Pt2Al3 (space group P-3m1), Al vacancy, site of multiplicity 2 and symmetry 3m. | RPBE + dilute-defect thermodynamics with r2SCAN vibrations (remark: the same calculation in r2SCAN missed its lab check on diffusion in compounds) | log10 of the equilibrium defect site fraction (per lattice site) at 400 °C, on-stoichiometry -14.0 | log₁₀ of the thermal-equilibrium defect concentration per lattice site at 400 °C for an 0.2 at.% Al excess -17.7 | log₁₀ of the thermal-equilibrium defect concentration per lattice site at 400 °C for an 0.2 at.% Pt excess -9.1
CoSi (space group P2<sub>1</sub>3), Co interstitial, interstitial void site, not a split interstitial, lowest-energy configuration found | PBEsol + dilute-defect thermodynamics with r2SCAN vibrations (remark: not checked against measurements; the vibrations' electronic state is unsure) | log10 of the equilibrium defect site fraction (per lattice site) at 400 °C, on-stoichiometry -31.5 | log₁₀ of the thermal-equilibrium defect concentration per lattice site at 400 °C for an 0.2 at.% Co excess -28.0 | log₁₀ of the thermal-equilibrium defect concentration per lattice site at 400 °C for an 0.2 at.% Si excess -38.7